DFT results

HgGa2GeAs4 (space group #82) | HSE06 | net spin moment 0.00 μ_B/atom
Ti6ReN4 (space group #139) | PBEsol | net spin moment 0.00 μ_B/atom